Calculated properties

formula	case	functional	remark	result
Cl-covered Si(110)	band of the symmetric Si-Cl stretch of Cl bonded to Si (one mode per cell) at the reacting site after the step SiCl2(g) + Cl* → SiCl3* (at a surface Si atom), 1.3 nm² cell	rev-vdW-DF2	the product may have lower forms	wave number (harmonic) 481 cm^-1
alpha-quartz SiO₂	B_Si center, charge -1, C2 symmetry, local vibrational mode: the highest of 2, in a phonon gap	RPBE at r2SCAN's lattice	its lab check passed, but had no case like this; may lie within the host's longitudinal optical band	wave number within the harmonic approximation 884 cm^-1
hydroxylated (001) face of monoclinic-phase HfO₂ with bridge-bonded OH at an areal density of 7.6 nm⁻²	band of the O-H stretch of hydrogen-bonded OH bonded to two Hf (2 modes per cell) at the reacting site before the step O-H* + SiMe3(NMe2) → O-SiMe3* + HNMe2, cell area 1.1 nm²	DFT (PBEsol)	such values missed their lab check in r2SCAN+rVV10	intensity-weighted band center in the harmonic approximation 3152 cm^-1
β-Si3N4(0001) with 6.0 NH2 and 6.0 NH per nm²	band of the antisymmetric Mo-F stretch of F bonded to Mo (mixed with the wag of NH2 bonded to Si; motion of the slab's own bonds; 5 modes per cell) at the reacting site before the step N-MoF5* + NH3 → N-MoF4(NH2)* + HF (earlier: MoF6 binds at N-H and loses F as HF; one surface proton had also moved), 1.5 nm² cell	r2SCAN+rVV10	such values missed their lab check in r2SCAN+rVV10; less sure, as it couples to atoms that were held	intensity-weighted band center in the harmonic approximation 549 cm^-1; harmonic frequency with H replaced by D 521 cm^-1